Simulation summary

| compound | symmetry | case | method | remark | result |
|---|---|---|---|---|---|
| cubic ZrCuGa intermetallic | F-43m, No. 216 | - | GGA-PBEsol | - | atomic volume 17 Å³/atom |
| orthorhombic Sn3Ge3Si2 | Pmm2, No. 25 | Si-site Mn (Mn_Si) (next to 2 Ge and 2 Sn), 1 out of 8 | r2SCAN+rVV10 | - | ΔE_sub 0.8 eV |
| cubic silver astatide (110) surface | F-43m, No. 216 | thickness t = 7.0 Å | HLE17 | - | ionization energy 7.0 eV |
| hexagonal Y3NiAlS7 (yttrium nickel aluminum sulfide) | P63, No. 173 | S-site P (P_S) (site 3 of 3), 1 out of 14 | PBEsol+DMFT | - | largest screened d-shell local moment in the paramagnetic phase 1.526 Bohr magnetons; largest instantaneous d-shell magnetic moment 1.703 Bohr magnetons |
| rutile MgF2 | P42/mnm | O substituting for F, 12.5% O | mBJ | - | net magnetic moment of the simulation cell (spin only) 1 Bohr magnetons; maximum site-projected spin moment 0.780 Bohr magnetons |
| hexagonal Mg2InN (magnesium indium nitride) | P63/mmc, No. 194 | (11-20) slab, thickness t = 6.4 Å | GGA-PBEsol | doubtful: the cells may differ in a second way, such as a distortion that only some of them made, so their differences needn't come from the stated change | surface formation energy 1.2 J/m^2 |
| orthorhombic LaCuO3 (lanthanum copper oxide) | Imma, No. 74 | neutral missing O atom (v_O) (6-fold site), 40-atom cell, chemical potentials of the pure elements | SOGGA | doubtful: it includes the strain energy of another functional's geometry | formation energy 1.4 eV |
| monoclinic WTaAs3 (tungsten tantalum arsenide) | C2/m, No. 12 | (100) slab, thickness t = 22.1 Å | HSE12s | - | electronic density of states near the Fermi level (within about 0.2 eV) 0.351 states/eV per atom |